Computed values

compound & space group & theory & remark & top optical phonon [cm⁻¹] \\
\hline
In$_3$Al$_3$PSb$_5$ & P3m1 & PBEsol & without LO-TO splitting & 406 \\
Y3Sc2Al2N7 & R-3m & PBEsol & without LO-TO splitting & 645 \\